Calculated properties

| crystal | space group | functional | result |
|---|---|---|---|
| Ca3Pd2Bi3 | Cmcm | r2SCAN+rVV10 | interband imaginary permittivity ε″ at 3 eV 11; interband imaginary permittivity ε″ at 5 eV 7.1 |
| As3La6S2Sb | C2/m | r2SCAN+rVV10 | absorption cross section per unit volume of a small sphere in water from 400 to 700 nm 10 μm²/μm³; absorption cross section per unit volume of a small sphere in water from 700 to 1350 nm 13 μm²/μm³ |